Simulation summary

When Zr$_{4}$Cr$_{2}$IrRh (space group P4/mmm) is calculated with PBEsol, the density of states within about 0.2 eV of the Fermi energy is 0.769 states/eV per atom, the spin polarisation in the vicinity of the Fermi level is -45.30 % and the maximum local spin moment is 1.067 μ_B. When Mg$_{3}$GaSn$_{4}$ (space group Pmmm) (+1% (001) biaxial strain, out-of-plane dimension fixed) is calculated with r2SCAN, the density of states within about 0.2 eV of the Fermi energy is 0.406 states/eV per atom. We ran SCAN+rVV10 on Ti4AuAl3 (space group P4/mmm) (on the lattice of Ti4AuIn3) and found that its density of states within about 0.2 eV of the Fermi energy is 0.947 states/eV per atom. We ran v2-sregTM on BaAg$_{2}$Sn$_{3}$ (space group P6/mmm) and found that its density of states within about 0.2 eV of the Fermi energy is 0.424 states/eV per atom. When Zr$_{2}$TeSe (space group P$\bar{6}$m2) is calculated with LDA, the density of states within about 0.2 eV of the Fermi energy is 0.398 states/eV per atom and the average electron speed at the Fermi level is 3.349 10⁵ m/s. We ran r2SCAN on Sc4AuAg2Cd (space group R-3m) (+1% uniaxial strain along [0001]) and found that its density of states within about 0.2 eV of the Fermi energy is 0.723 states/eV per atom, its E$_{strain}$ is 0.893 meV atom⁻¹ and its uniaxial stress (tension positive) is 1.339 GPa. We ran LDA on TiPbSe (space group P4/nmm) and found that its density of states within about 0.2 eV of the Fermi energy is 0.593 states/eV per atom. When PtV$_{2}$S$_{6}$ (space group C2/m) (+2% axial strain along [010] at fixed cross-section) is calculated with rVV10, the density of states within about 0.2 eV of the Fermi energy is 0.206 states/eV per atom, the E$_{strain}$ is 3.541 meV atom⁻¹ and the uniaxial stress (tension positive) is 3.015 GPa. When NbW$_{2}$S$_{3}$Te$_{2}$Se (space group Cm) is calculated with r2SCAN+D3(BJ), the density of states within about 0.2 eV of the Fermi energy is 0.345 states/eV per atom. We ran PBEsol on CoAl8 (space group I4/mmm) and found that its density of states within about 0.2 eV of the Fermi energy is 0.550 states/eV per atom. We ran HSE06 on Pd2Ag2Sn3 (space group Amm2) and found that its density of states within about 0.2 eV of the Fermi energy is 0.374 states/eV per atom. When Ni$_{2}$Ag$_{2}$Cu$_{3}$Al$_{3}$ (space group Cm) is calculated with PBEsol, the density of states within about 0.2 eV of the Fermi energy is 0.387 states/eV per atom. We ran MS-B86bl on TiNi7 (space group P-6m2) and found that its density of states within about 0.2 eV of the Fermi energy is 1.177 states/eV per atom, its spin polarisation in the vicinity of the Fermi level is -64.06 % and its maximum local spin moment is 0.614 μ_B. We ran r2SCAN on Sr$_{2}$Ca$_{3}$Ir$_{2}$ (space group C2/m) and found that its density of states within about 0.2 eV of the Fermi energy is 0.469 states/eV per atom, its arithmetic mean of the Voigt and Reuss shear moduli is 18.16 GPa, its Young's modulus E in the Hill approximation is 46.69 GPa, its VRH Poisson's ratio is 0.286, its polycrystalline longitudinal sound velocity is 3.315 km s⁻¹ and its polycrystalline shear wave velocity is 1.815 km s⁻¹. We ran r2SCAN on Ta$_{2}$Ag (space group Fmmm) (in the unit cell of Ta$_{2}$Zn) and found that its density of states within about 0.2 eV of the Fermi energy is 0.631 states/eV per atom, its average electron speed at the Fermi level is 5.010 10⁵ m/s, its arithmetic mean of the Voigt and Reuss shear moduli is 67.94 GPa, its Young's modulus E in the Hill approximation is 184.6 GPa, its VRH Poisson's ratio is 0.358 and its polycrystalline longitudinal sound velocity is 4.463 km s⁻¹. When Zr$_{4}$P$_{3}$O (space group Cmmm) (shear strain of +3.6% between the [001] and [010] directions) is calculated with LAK, the density of states within about 0.2 eV of the Fermi energy is 0.510 states/eV per atom.